DFT results

When AgS2Y in P-3m1 is calculated with DFT-LDA, the K_0 is 84 GPa.
When In2MgN4Zr in I-42m is calculated with HSE12, the K_0 is 143 GPa.
When MgNi2O3 in C2/m is calculated with rigid-ion Morse (force field), the K_0 is 184 GPa.
When InIr2Mg in Fm-3m is calculated with DFT-LDA, the K_0 is 199 GPa.
When Rh5Ti in Cmmm is calculated with DFT (PBEsol), the K_0 is 269 GPa.
We ran r2SCAN meta-GGA on Hf3In in Pm-3n and found that its K_0 is 113 GPa.
We ran DFT (PBEsol) on ordered Ta1.5Nb0.5C in Pm and found that its K_0 is 263 GPa.
We ran DFT (PBEsol) on ScZn2BiO6 in R3 and found that its K_0 is 161 GPa.
We ran DFT (PBEsol) on CaGeMg in P6_3mc and found that its K_0 is 45 GPa.
We ran r2SCAN meta-GGA on Hf3WC4 in Pm-3m and found that its K_0 is 285 GPa.
We ran DFT (PBEsol) on IrLaOSi in P4/nmm and found that its K_0 is 168 GPa.
When Sc2AlN3 in Immm is calculated with DFT (PBEsol), the K_0 is 222 GPa.
When N3Ti4 in Cmmm is calculated with HSE06 hybrid DFT, the K_0 is 251 GPa.
We ran Stillinger-Weber (force field) on Cd2Hg2SSe3 in C2 and found that its K_0 is 55 GPa.
We ran HSE06 hybrid DFT on Bi2LaMgNi2 in P-3m1 and found that its K_0 is 82 GPa.
We ran DFT (PBEsol) on Br2ILu in Cmcm and found that its K_0 is 14 GPa.
When CSi6Sn in Cm is calculated with PET-OMAD-S (machine-learned potential), the K_0 is 90 GPa.
When RuY3Zn2 in P4/mmm is calculated with BEEF-vdW, the K_0 is 72 GPa.
When Al3BW8 in P422 is calculated with HSE06 hybrid DFT, the K_0 is 273 GPa.
We ran rVV10 on S2Sc6Se2Te5 in C2/m and found that its K_0 is 31 GPa.
We ran DFT (PBEsol) on CsCl3 in R-3m and found that its K_0 is 12 GPa.
When ordered AuMg0.5Zn0.5 in P4/mmm is calculated with MACE-MPA-0 (machine-learned potential), the K_0 is 93 GPa.
We ran PET-OMAD-S (machine-learned potential) on MoTaTi2W2 in Amm2 and found that its K_0 is 191 GPa.
When Ca3S2SrTe2 in Cmmm is calculated with PET-MAD-S 1.6 (machine-learned potential), the K_0 is 45 GPa.